{"formula": "calcium bismuth telluride CaBi2Te4", "sg": "No. 166", "xc": "r²SCAN+rVV10", "unsigned quadrupole coupling constant (QCC) of Bi [MHz]": 39.0, "max. NQR freq. (Bi) [MHz]": 6.51}
{"formula": "gallium zirconium fluoride GaZrF5", "sg": "No. 14", "xc": "r2SCAN", "unsigned quadrupole coupling constant (QCC) of Zr [MHz]": 18.7, "max. NQR freq. (Zr) [MHz]": 5.20}
{"formula": "scandium nickel indium silicide Sc4Ni2InSi4", "sg": "No. 12", "xc": "r2SCAN", "unsigned quadrupole coupling constant (QCC) of In [MHz]": 74.8, "max. NQR freq. (In) [MHz]": 11.8}
{"formula": "Na2In2B2P4O18H2", "sg": "No. 14", "xc": "r2SCAN", "unsigned quadrupole coupling constant (QCC) of In [MHz]": 21.5, "max. NQR freq. (In) [MHz]": 3.29, "principal component of the electric field gradient at the hydrogen site [×10²¹ V/m²]": 4.07, "electric field gradient asymmetry η at the hydrogen nucleus": 0.12, "unsigned quadrupole coupling constant (QCC) of H [MHz]": 0.281, "max. NQR freq. (H) [MHz]": 0.219}